Calculated properties

SiSI2 (No. 12)
functional: rev-vdW-DF2
ΔE_f: -0.2 eV/atom

GeSiO4 (I41md)
functional: MS2
remark: doubtful: it includes the strain energy of another functional's geometry
ΔE_f: -2.1 eV/atom

GaAl2In3N3As3 (No. 8)
functional: PET-MAD-S 1.6 (machine-learned potential)
ΔE_f: -0.3 eV/atom

PtNiCo2 (No. 139)
functional: PBEsol
ΔE_f: -0.1 eV/atom